First-principles data

Formula & Space group & Theory & Result \\
\hline
ordered ZrGe$_{0.25}$Si$_{0.75}$ & Pm, no. 6 & r²SCAN & N_4d(E$_F$) of Zr in states/(eV·Zr atom) 0.33; N_4s(E$_F$) of Ge in states/(eV·Ge atom) 0.005; N_4p(E$_F$) of Ge in states/(eV·Ge atom) 0.054; N_3p(E$_F$) of Si in states/(eV·Si atom) 0.061 \\
PuU$_2$LiS$_4$ & P2/m, no. 10 & r²SCAN & N_6d(E$_F$) of U in states/(eV·U atom) 0.23; N_5f(E$_F$) of U in states/(eV·U atom) 0.67; N_6d(E$_F$) of Pu in states/(eV·Pu atom) 0.21; N_5f(E$_F$) of Pu in states/(eV·Pu atom) 0.95; N_3p(E$_F$) of S in states/(eV·S atom) 0.043 \\
ZnNi$_4$La$_2$As$_3$ & P$\bar{4}$m2, no. 115 & r²SCAN & N_5d(E$_F$) of La in states/(eV·La atom) 0.66; N_4f(E$_F$) of La in states/(eV·La atom) 0.10; N_3d(E$_F$) of Ni in states/(eV·Ni atom) 0.56; N_3d(E$_F$) of Zn in states/(eV·Zn atom) 0.013; N_4s(E$_F$) of As in states/(eV·As atom) 0.021; N_4p(E$_F$) of As in states/(eV·As atom) 0.30 \\
V$_2$GaMn$_2$Se$_8$ & Imm2, no. 44 & r²SCAN & N_3d(E$_F$) of Mn in states/(eV·Mn atom) 0.15; N_4s(E$_F$) of Ga in states/(eV·Ga atom) 0.007; N_4p(E$_F$) of Ga in states/(eV·Ga atom) 0.030; N_3d(E$_F$) of V in states/(eV·V atom) 0.65; N_4p(E$_F$) of Se in states/(eV·Se atom) 0.17 \\
AlZnLaGe$_2$ & P3m1, no. 156 & r²SCAN & N_5d(E$_F$) of La in states/(eV·La atom) 0.20; N_4f(E$_F$) of La in states/(eV·La atom) 0.036; N_3d(E$_F$) of Zn in states/(eV·Zn atom) 0.005; N_3p(E$_F$) of Al in states/(eV·Al atom) 0.031; N_4s(E$_F$) of Ge in states/(eV·Ge atom) 0.005; N_4p(E$_F$) of Ge in states/(eV·Ge atom) 0.091 \\
La3Pd13B2 & P6/mmm & r²SCAN & N_5d(E$_F$) of La in states/(eV·La atom) 0.30; N_4f(E$_F$) of La in states/(eV·La atom) 0.036; N_4d(E$_F$) of Pd in states/(eV·Pd atom) 0.19; N_2p(E$_F$) of B in states/(eV·B atom) 0.31 \\
Ba2PtGa3 & Pmm2 & r²SCAN & N_5d(E$_F$) of Ba in states/(eV·Ba atom) 0.38; N_5d(E$_F$) of Pt in states/(eV·Pt atom) 0.22; N_4s(E$_F$) of Ga in states/(eV·Ga atom) 0.036; N_4p(E$_F$) of Ga in states/(eV·Ga atom) 0.46 \\
SnAu$_2$Sc$_3$ & Cmmm, no. 65 & r²SCAN & N_3d(E$_F$) of Sc in states/(eV·Sc atom) 0.93; N_5d(E$_F$) of Au in states/(eV·Au atom) 0.10; N_5s(E$_F$) of Sn in states/(eV·Sn atom) 0.030; N_5p(E$_F$) of Sn in states/(eV·Sn atom) 0.22 \\
Pd$_3$IrB$_2$ & C2/m, no. 12 & r²SCAN & N_5d(E$_F$) of Ir in states/(eV·Ir atom) 0.33; N_4d(E$_F$) of Pd in states/(eV·Pd atom) 0.25; N_2p(E$_F$) of B in states/(eV·B atom) 0.12 \\
AuCu$_3$Ge & Cmcm, no. 63 & r²SCAN & N_3d(E$_F$) of Cu in states/(eV·Cu atom) 0.10; N_5d(E$_F$) of Au in states/(eV·Au atom) 0.084; N_4s(E$_F$) of Ge in states/(eV·Ge atom) 0.072; N_4p(E$_F$) of Ge in states/(eV·Ge atom) 0.46 \\
LaY5In6 & Immm & r²SCAN & N_5d(E$_F$) of La in states/(eV·La atom) 0.72; N_4f(E$_F$) of La in states/(eV·La atom) 0.10; N_4d(E$_F$) of Y in states/(eV·Y atom) 0.59; N_5s(E$_F$) of In in states/(eV·In atom) 0.051; N_5p(E$_F$) of In in states/(eV·In atom) 0.20 \\
RhCo$_5$Zr$_6$ & Cmmm, no. 65 & r²SCAN & N_4d(E$_F$) of Zr in states/(eV·Zr atom) 0.74; N_3d(E$_F$) of Co in states/(eV·Co atom) 0.23; N_4d(E$_F$) of Rh in states/(eV·Rh atom) 0.23 \\